Computed values

DFT (r2SCAN) run on InGaZnO4 (amorphous, low density, 5.24 g/cm³), O atom (bonded to 2 In and 1 Zn; 3.21 Å from the defect) at interstitial H (charge +1; as a hydroxyl; nearest metals Zn at 2.7 Å, Zn at 2.7 Å, Zn at 2.7 Å, Zn at 3.5 Å and In at 3.8 Å) (remark: such values missed their lab check; a learned potential made the glass; the sign means little, as η is near 1) finished: ¹⁷O quadrupole coupling constant (C_Q) = -4.60 MHz, quadrupole asymmetry parameter η = 0.97
HSE06 on r2SCAN geometries run on amorphous multicomponent oxide with In, Ga and Zn cations in a mole ratio of 1:1:4, O atom (bonded to 1 Ga and 3 Zn; 3.79 Å from the defect) at interstitial H (charge -1; as a hydroxyl; nearest metals Ga at 2.5 Å, Zn at 2.6 Å, Zn at 2.6 Å, In at 2.6 Å and Zn at 2.7 Å) (remark: such values missed their lab check; a learned potential made the glass; it may ionize in a larger cell; metals trap two of the electrons, and in HSE06 such forms are almost never as stable as charge +1; the sign means little, as η is near 1) finished: ¹⁷O quadrupole coupling constant (C_Q) = -2.52 MHz
LAK on r2SCAN geometries run on indium gallium oxide (amorphous, 1 In per 5 Ga), O atom (bonded to 3 Ga; 3.14 Å from the defect) at an O vacancy (charge +2; the missing O was bonded to 1 In and 3 Ga; nearest metals In at 2.0 Å, Ga at 2.2 Å, Ga at 2.4 Å, Ga at 2.8 Å and Ga at 3.3 Å) (remark: such values missed their lab check; a learned potential made the glass; includes a lasting rearrangement of the glass) finished: ¹⁷O quadrupole coupling constant (C_Q) = 6.53 MHz
r2SCAN with semicore states run on amorphous multicomponent oxide with In, Ga and Zn cations in a mole ratio of 2:1:2, O atom (bonded to 1 In, 1 Ga and 2 Zn at 1.83 to 2.26 Å), sample 2, generated by quenching, no defect introduced (remark: such values missed their lab check; a learned potential made the glass) finished: ¹⁷O quadrupole coupling constant (C_Q) = -1.38 MHz
r2SCAN with semicore states run on amorphous multicomponent oxide with In, Ga and Zn cations in a mole ratio of 4:2:3, O atom (bonded to 2 In and 1 Ga at 1.81 to 2.24 Å), sample 4, generated by quenching, no defect introduced (remark: such values missed their lab check; a learned potential made the glass) finished: ¹⁷O quadrupole coupling constant (C_Q) = 4.60 MHz
DFT (r2SCAN) run on amorphous multicomponent oxide with In, Ga and Zn cations in a mole ratio of 2:1:1, O atom (bonded to 1 In and 2 Ga; 3.85 Å from the defect) at an O vacancy holding two H (charge +2; as one H on metal and a hydroxyl; the missing O was bonded to 1 In, 1 Ga and 1 Zn; nearest metals Ga at 1.8 Å, Zn at 2.1 Å, In at 2.1 Å, Ga at 3.0 Å and Zn at 3.6 Å) (remark: such values missed their lab check; a learned potential made the glass; includes a lasting rearrangement of the glass) finished: ¹⁷O quadrupole coupling constant (C_Q) = 4.43 MHz, quadrupole asymmetry parameter η = 0.58
HSE06 on r2SCAN geometries run on amorphous multicomponent oxide with In, Ga and Zn cations in a mole ratio of 3:1:1, O atom (neighbours In at 2.10 Å (which has 5 O), In at 2.16 Å (4 O), In at 2.26 Å (6 O), In at 2.45 Å (6 O); 2.27 Å from the defect) at an O vacancy (charge +2; the missing O was bonded to 3 In; nearest metals In at 2.1 Å, In at 2.2 Å, In at 2.3 Å, In at 3.2 Å and In at 3.3 Å) (remark: such values missed their lab check; a learned potential made the glass) finished: ¹⁷O quadrupole coupling constant (C_Q) = 2.95 MHz, quadrupole asymmetry parameter η = 0.40
HSE06 on r2SCAN geometries run on indium gallium oxide (amorphous, 1 In per 1 Ga), O atom (bonded to 1 In and 2 Ga; 2.83 Å from the defect) at interstitial H (charge +1; as a hydroxyl; nearest metals Ga at 2.4 Å, In at 2.7 Å, Ga at 3.0 Å, Ga at 3.0 Å and In at 3.1 Å) (remark: such values missed their lab check; a learned potential made the glass) finished: ¹⁷O quadrupole coupling constant (C_Q) = 5.10 MHz
HSE06 on r2SCAN geometries run on indium zinc oxide (amorphous, 1 In per 1 Zn), O atom (bonded to 3 In and 1 Zn; 3.19 Å from the defect) at an O vacancy holding two H (charge 0; as two H on metals; the missing O was bonded to 2 In and 1 Zn; nearest metals Zn at 1.9 Å, In at 2.0 Å, In at 2.1 Å, In at 3.1 Å and In at 3.4 Å) (remark: such values missed their lab check; a learned potential made the glass; includes a lasting rearrangement of the glass) finished: ¹⁷O quadrupole coupling constant (C_Q) = 2.42 MHz
HSE06 on r2SCAN geometries run on amorphous multicomponent oxide with In, Ga and Zn cations in a mole ratio of 4:1:1, O atom (bonded to 4 In; 2.44 Å from the defect) at an O vacancy holding two H (charge 0; as two H on metals; the missing O was bonded to 3 In and 1 Ga; nearest metals In at 2.2 Å, In at 2.2 Å, In at 2.2 Å, Ga at 2.3 Å and In at 3.1 Å) (remark: such values missed their lab check; a learned potential made the glass) finished: ¹⁷O quadrupole coupling constant (C_Q) = 2.25 MHz
LAK on r2SCAN geometries run on amorphous In-Ga-Zn oxide (In:Ga:Zn = 2:1:3), O atom (bonded to 1 In and 3 Zn at 1.96 to 2.18 Å), defect-free, quenched sample 2 (remark: such values missed their lab check; a learned potential made the glass) finished: ¹⁷O quadrupole coupling constant (C_Q) = -2.94 MHz
LAK on r2SCAN geometries run on amorphous In-Ga-Zn oxide (In:Ga:Zn = 10:1:1), O atom (bonded to 2 In, 1 Ga and 1 Zn; 3.94 Å from the defect) at interstitial H (charge -1; as H on metal; nearest metals In at 1.8 Å, In at 1.9 Å, Ga at 3.1 Å, Ga at 3.3 Å and In at 3.3 Å) (remark: such values missed their lab check; a learned potential made the glass; usually not the lowest form at this charge; includes a lasting rearrangement of the glass) finished: ¹⁷O quadrupole coupling constant (C_Q) = -2.82 MHz
LAK on r2SCAN geometries run on amorphous multicomponent oxide with In, Ga and Zn cations in a mole ratio of 1:3:2, O atom (bonded to 2 Ga and 1 Zn; 3.54 Å from the defect) at interstitial H (charge -1; as a hydroxyl; nearest metals Ga at 2.4 Å, Zn at 2.5 Å, Zn at 2.5 Å, Zn at 2.7 Å and Ga at 2.7 Å) (remark: such values missed their lab check; a learned potential made the glass; metals trap two of the electrons, and in HSE06 such forms are almost never as stable as charge +1; includes a lasting rearrangement of the glass) finished: ¹⁷O quadrupole coupling constant (C_Q) = 4.32 MHz
LAK on r2SCAN geometries run on amorphous In-Zn oxide (In:Zn = 1:3), O atom (bonded to 2 In and 2 Zn; 3.54 Å from the defect) at an O vacancy holding one H (charge +1; as H on metal; the missing O was bonded to 1 In and 3 Zn; nearest metals Zn at 1.9 Å, Zn at 1.9 Å, Zn at 2.5 Å, In at 2.7 Å and In at 3.3 Å) (remark: such values missed their lab check; a learned potential made the glass; the structure isn't a minimum in HSE06) finished: ¹⁷O quadrupole coupling constant (C_Q) = -0.89 MHz
HSE06 on r2SCAN geometries run on amorphous multicomponent oxide with In, Ga and Zn cations in a mole ratio of 3:1:2, O atom (bonded to 3 In and 1 Ga at 1.90 to 2.33 Å), sample 5, generated by quenching, no defect introduced (remark: such values missed their lab check; a learned potential made the glass) finished: ¹⁷O quadrupole coupling constant (C_Q) = -2.02 MHz
DFT (r2SCAN) run on amorphous multicomponent oxide with In, Ga and Zn cations in a mole ratio of 5:1:3, O atom (bonded to 2 In and 1 Ga; 1.72 Å from the defect) at interstitial H (charge -1; as a hydroxyl; nearest metals Zn at 2.4 Å, In at 2.5 Å, In at 2.6 Å, In at 2.9 Å and In at 3.1 Å) (remark: such values missed their lab check; a learned potential made the glass; it may ionize in a larger cell; metals trap two of the electrons, and in HSE06 such forms are almost never as stable as charge +1; includes a lasting rearrangement of the glass) finished: ¹⁷O quadrupole coupling constant (C_Q) = 3.69 MHz, quadrupole asymmetry parameter η = 0.72